Calculated properties

gaseous SbO2, name: antimony dioxide / CCSD(T)//ωB97X-D3(BJ) (remark: not checked against measurements; a ground state's spin is unsure) / AIE 10.23 eV
excess Mo atom in non-crystalline Ru$_{50}$Ta$_{50}$, relaxed from the largest voids, mean over sites / DFT-r2SCAN (remark: a learned potential made the glass) / Q$_B$(Mo), relaxed site 0.09 e / Bader volume of Mo at rest 15.3 Å³ / magnetic moment of Mo at its equilibrium site 0.0 Bohr magnetons / d$_{NN}$ of Mo at its relaxed site 2.45 Å
the gas-phase dissociative ionization e⁻ + AsH2Br → AsHBr⁺ + H + 2 e⁻ / r2SCAN-D4//ωB97X-D3(BJ) (remark: not checked against measurements) / thermochemical threshold at 0 K 11.72 eV
low quartz (SiO$_2$), $\mathrm{N_{O}}$, net spin 2 μB at charge +1 and 1 μB at charge 0 / HISS (remark: such barriers missed their lab check, and real ones can be far lower) / classical thermal barrier for hole capture from the 1D configuration-coordinate model, starting charge state 0 0.03 eV / Marcus barrier for hole capture in charge state 0 0.02 eV
the reaction CH3N(CH)CCH* → CH3NCCH* + CH* on Al/Co-terminated CoAl(110) / rev-vdW-DF2 (remark: not checked against measurements) / reaction energy for separately adsorbed reactants and products -0.14 eV
low-density amorphous structure of InGaZnO$_4$ at 4.75 grams per cubic centimetre, O atom (bonded to 2 Ga and 1 Zn at 1.85 to 2.22 Å), defect-free, quenched sample 5 / r2SCAN with semicore states (remark: such values missed their lab check; a learned potential made the glass) / ¹⁷O C_Q 6.04 MHz
the gas-phase dissociative electron attachment e⁻ + ZrCp2Me2 → ZrCp2Me⁻ + CH3 / r2SCAN-D4//ωB97X-D3(BJ) (remark: not checked against measurements; a ground state's spin is unsure) / thermochemical threshold at 0 K 2.23 eV
Ir(C$_2$H$_4$)F$_5$* → IrF$_5$* + C$_2$H$_4$* on Ir(111) / r2SCAN+rVV10//rev-vdW-DF2 (remark: this method puts whole depositions too far uphill) / reaction energy for separately adsorbed reactants and products -0.35 eV
a-GaZnO (Ga:Zn = 1:2), O atom (bonded to 1 Ga and 2 Zn; 3.15 Å from the defect) at an O vacancy (charge 0; the missing O was bonded to 1 Ga and 2 Zn; nearest metals Zn at 1.4 Å, Ga at 1.5 Å, Zn at 2.2 Å, Ga at 3.2 Å and Ga at 3.5 Å) / LAK on r2SCAN geometries (remark: such values missed their lab check; a learned potential made the glass) / ¹⁷O C_Q 4.86 MHz
w-GaN:Nd with Nd at 16.7% of cation sites, stress-free, one quasi-random Ga40Nd8N48 cell / r2SCAN+rVV10 (remark: the same calculation in HSE06 missed its lab check; 4f levels left out) / theoretical band gap (counting any defect levels) 1.9 eV
an interstitial O2 molecule in amorphous In-Zn oxide (In:Zn = 1:3), at a site beside a void where it rests at charge 0 as a triplet O2 molecule, with O bonded to no metal, and O bonded to Zn at 2.47 Å / DFT-HSE06 (remark: a learned potential made the glass; not checked against measurements, and a related check on crystals missed; one site in one model) / transition level ε(-/0) measured down from the CBM 0.50 eV
bond scission of adsorbed CH$_2$CO that gives CHCO* and H* on cobalt (0001) / rev-vdW-DF2 / transition-state C–H bond length for the bond being broken 1.39 Å / imaginary frequency of the transition state (magnitude, rigid slab) 570 cm⁻¹ / net Bader charge of the adsorbate at the transition state -0.87 e / change in forward activation energy on including zero-point energy -0.15 eV
diamond cubic Si (Fd-3m), In on Si's site next to Te on Si's site, charge +1, atom: Te with 3 Si at 2.59 Å and 1 In at 2.85 Å, part of the defect / PBEsol ΔSCF on r2SCAN geometries (remark: such values missed their lab check, which had only other elements; one k-point can split like atoms by about 0.3 eV) / Te 3d binding energy minus that of tellurium substituting for silicon in charge state +2 -0.62 eV
a-InGaO (In:Ga = 1:1), O atom (neighbours Ga at 1.87 Å (which has 4 O), Ga at 1.89 Å (5 O), In at 2.02 Å (5 O)), defect-free, quenched sample 3, 1 eV broadening, energy scale calibrated to ZnO's measured peak / LAK with a full core hole on r2SCAN geometries (remark: such values missed their lab check; a learned potential made the glass) / O K-edge absorption threshold (taken at a cross-section of 0.25 Mb) 532.13 eV / E$_{centroid}$ (O K-edge XAS, 528–548 eV) 538.84 eV / position of the 1st of 5 absorption peaks at the O K edge 534.5 eV / energy of the 2nd of 5 maxima in the oxygen K-edge X-ray absorption spectrum 536.9 eV / E$_{peak}$ (O K-edge absorption, peak 3 of 5) 539.9 eV / energy position of peak 4 of 5 in the O K-edge X-ray absorption near-edge structure 544.5 eV
electron-impact ion-pair formation from gas-phase GeH$_3$Cl giving GeH$_2$Cl⁺ and H⁻ / B2GP-PLYP-D3(BJ)//ωB97X-D3(BJ) (remark: not checked against measurements) / thermochemical threshold at 0 K 10.88 eV
AuTl2 (I4/mcm), r2SCAN structure / r2SCAN + spin-orbit coupling + Boltzmann transport with a constant mean free path (remark: the same calculation in r2SCAN missed its lab check) / low-field ordinary Hall constant at 295 K for a field applied along the a direction (positive if hole-like) -2.78 ×10⁻¹⁰ m³/C / R$_H$ (ordinary, B → 0, B ∥ c, T = 295 K, negative if electron-like) -0.166 ×10⁻¹⁰ m³/C / low-field ordinary Hall constant at 295 K, averaged over field directions (positive if hole-like) -1.91 ×10⁻¹⁰ m³/C